DFT results

r2SCAN gives Rb2NaRhH6 in P-3m1, #164 a rms displacement along one axis at 298 K (Rb) of 0.166 Å, a rms displacement along one axis at 298 K (Na) of 0.166 Å, a rms displacement along one axis at 298 K (Rh) of 0.125 Å and a rms displacement along one axis at 298 K (H) of 0.194 Å.
r2SCAN+U predicts that Cu2Mn3O8 in C2/m, #12 has a rms displacement along one axis at 298 K (Cu) of 0.071 Å, a rms displacement along one axis at 298 K (Mn) of 0.057 Å and a rms displacement along one axis at 298 K (O) of 0.070 Å.
r2SCAN+U predicts that CaFeO2Cl in C2/m, #12 has a rms displacement along one axis at 298 K (Ca) of 0.096 Å, a rms displacement along one axis at 298 K (Fe) of 0.080 Å, a rms displacement along one axis at 298 K (O) of 0.088 Å and a rms displacement along one axis at 298 K (Cl) of 0.116 Å.
r2SCAN gives Cu3Au-type TaIr3 a rms displacement along one axis at 298 K (Ta) of 0.049 Å and a rms displacement along one axis at 298 K (Ir) of 0.047 Å.